Computed values

crystal  space group  system  method  remark  E$_f$ [eV]
BaPtIn$_3$  P4/nmm, #129  neutral In self-interstitial, 30-atom cell, μ$_i$ = μ$_i$(pure element)  r2SCAN meta-GGA  -  1.11
LaY3Te4  Cmmm  neutral Y vacancy (site 1 of 2), 48-atom cell, from the pure elements  PET-OMAD-S (machine-learned potential)  -  1.33
Ti$_2$TaRu$_6$Al$_3$  P$\bar{3}$m1, #164  neutral missing Ti atom, 36-atom cell, μ$_i$ = μ$_i$(pure element)  SCAN+rVV10  doubtful: it includes the strain energy of another functional's geometry  5.81
YFeSi  P4/nmm, #129  neutral missing Fe atom, 24-atom cell, μ$_i$ = μ$_i$(pure element)  WC  doubtful: it includes the strain energy of another functional's geometry  1.33
B$_8$N$_3$P$_4$As  Pmm2, #25  neutral B antisite on the As site, 64-atom cell, μ$_i$ = μ$_i$(pure element)  r2SCAN meta-GGA  -  0.21
Mo$_4$Fe$_3$  Cmmm, #65  neutral missing Mo atom (14-fold site), 42-site supercell, μ_Fe at the Fe-rich limit  PET-OMat-S (machine-learned potential)  -  2.01
Mg$_7$In  C2/m, #12  neutral In antisite on the Mg site (next to 2 In and 10 Mg), 32-site supercell, μ_Mg at the Mg-rich limit  DFT-LDA  doubtful: it includes the strain energy of another functional's geometry  0.10
NbAu$_2$Ag  Cm, #8  neutral Au self-interstitial, 36-atom cell, μ$_i$ = μ$_i$(pure element)  r2SCAN meta-GGA  -  3.56